First-principles data

At the r2SCAN+U shifted to the HSE06 gap level, BaMo3(BO3)4 [C2] shows a refractive index n for 589 nm light polarised at 39° to the c axis of 1.93, a n (E ∥ b, λ = 589 nm) of 2.02 and a refractive index at 589 nm in a direction 17° from the a axis of 2.04.

According to r2SCAN shifted to the HSE06 gap, NaPaN2 [R-3m] has a n_⊥c (λ = 589 nm) of 2.66 and a refractive index at 589 nm for light polarized along c of 2.21.

According to r2SCAN shifted to the HSE06 gap, K2TlNpF8 [I-4m2] has a n_⊥c (λ = 589 nm) of 1.65 and a refractive index at 589 nm for light polarized along c of 2.05.

According to r2SCAN+rVV10 shifted to the HSE06 gap, C4H12AlF5N10 [Fdd2] has a real part of the refractive index for E ∥ a at 589 nm of 1.67, a n (E ∥ b, λ = 589 nm) of 1.71 and a refractive index at 589 nm for light polarized along c of 1.52.

According to r2SCAN+rVV10 shifted to the HSE06 gap, Ba4SiSb4 [P42/nmc] has a n_⊥c (λ = 589 nm) of 3.42 and a refractive index at 589 nm for light polarized along c of 3.60.

According to r2SCAN+rVV10 shifted to the HSE06 gap, CsMgScBr6 [P312] has a n_⊥c (λ = 589 nm) of 1.78 and a refractive index at 589 nm for light polarized along c of 1.77.

At the r2SCAN shifted to the HSE06 gap level, KGd2NbO6 [C2/m] shows a RI at 589 nm (close to the ab-plane normal) of 2.00, a refractive index at 589 nm in a direction 6° from the a axis of 2.01 and a n (E ∥ b, λ = 589 nm) of 2.02.

At the r2SCAN+U shifted to the HSE06 gap level, Ba3Fe2ZrO8 [P-3m1] shows a n_⊥c (λ = 589 nm) of 1.98 and a refractive index at 589 nm for light polarized along c of 2.13.

According to r2SCAN+U shifted to the HSE06 gap, Cu2Fe3Nb(PO4)6 [P1] has a refractive index n for 589 nm light polarised at 43° to the c axis of 1.78, a n(589 nm) at 55° from the b axis of 1.86 and a refractive index at 589 nm in a direction 29° from the a axis of 1.91.

At the r2SCAN shifted to the HSE06 gap + SOC level, NaCa2AcO4 [I4/mmm] shows a n_⊥c (λ = 589 nm) of 1.87 and a refractive index at 589 nm for light polarized along c of 1.88.

At the r2SCAN shifted to the HSE06 gap level, Rb2Al2As2O7 [P-3m1] shows a n_⊥c (λ = 589 nm) of 1.71 and a refractive index at 589 nm for light polarized along c of 1.65.

According to r2SCAN+rVV10 shifted to the HSE06 gap, BaLaAuSe3 [P21/m] has a n (E ∥ b, λ = 589 nm) of 2.94, a refractive index at 589 nm for light polarized along c of 2.93 and a refractive index along a* (λ = 589 nm) of 3.09.

At the r2SCAN shifted to the HSE06 gap + SOC level, CaAcBiTe [R3m] shows a n_⊥c (λ = 589 nm) of 3.41 and a refractive index at 589 nm for light polarized along c of 3.34.

According to r2SCAN+rVV10 shifted to the HSE06 gap, CH3NdO7S [P41] has a n_⊥c (λ = 589 nm) of 1.68 and a refractive index at 589 nm for light polarized along c of 1.66.

At the r2SCAN+rVV10 shifted to the HSE06 gap level, Na3Nd3ZrSe8 [R-3m] shows a n_⊥c (λ = 589 nm) of 2.87 and a refractive index at 589 nm for light polarized along c of 2.53.

At the r2SCAN shifted to the HSE06 gap level, Ba2SrU3N8 [R3m] shows a n_⊥c (λ = 589 nm) of 2.95 and a refractive index at 589 nm for light polarized along c of 2.48.